Calculated properties

Compound  Space group  Method  Electron effective mass [m_e]
monoclinic CaNd₂Po₄  P2/m  r2SCAN+rVV10  0.35
orthorhombic Ca₂O₃Zn  Cmc2₁  r2SCAN  0.43
orthorhombic CmVO₃  Pnma  r2SCAN+U  3.50
triclinic BaK₂O₁₂Pu₃  P1̄  r2SCAN  9.30
monoclinic Co₃Cu₂Mn₃O₁₆  Cm  r2SCAN+U  15.00
RhAsP  P21  r2SCAN  1.60
RbRh(SeO4)2  R-3  r2SCAN  4.60
Ca3Be2(HPO4)2(PO4)2·4H2O  P-1  r2SCAN  0.52